DFT results

HSE06@PBE run on Pb2SSe (space group P4/nmm), (100) surface, 6.4 Å film finished: electron affinity = 3.77 eV
r2SCAN run on LiInO2(11-20) (space group #166), 7.9 Å film finished: electron affinity = 3.65 eV
r2SCAN run on SnBiSbTe4 (space group R3m), sheet, 2 layers (remark: doubtful) finished: electron affinity = 4.22 eV
PBE run on ordered Hg0.5Mg0.5S, (110)-oriented slab, about 11 Å thick ({100} on the underlying cubic axes), with Be for the outermost Hg finished: electron affinity = 5.05 eV
PBE run on CdZnS2 (space group P3m1), (11-20) surface, 5.9 Å film finished: electron affinity = 3.91 eV
r2SCAN run on SrPbZrTiO6(100) (space group #82), 11.4 Å film finished: electron affinity = 3.15 eV
PBEsol run on alpha-PbO2-type GeO2(001) (space group #60), 4.8 Å film finished: electron affinity = 4.89 eV
PBE+D3(BJ) run on ordered In0.75Ga0.25Se (space group #8), 2D form, 2 layers (remark: doubtful) finished: electron affinity = 4.67 eV
r2SCAN run on ordered Sc0.5In0.25Ga0.25N(010) (space group #11), 6.3 Å film finished: electron affinity = 3.25 eV
PBE run on α-cristobalite SiO2(001) (space group #92), 5.3 Å film finished: electron affinity = 4.73 eV [expt.: SiO2 (amorphous): electron affinity = 0.9 eV (298 K)]
PBE run on ZnSnN2(11-20) (space group #160), 6.8 Å film finished: electron affinity = 4.95 eV
r2SCAN run on SrCd2Sb2(11-20) (space group #164), 9.4 Å film finished: electron affinity = 3.12 eV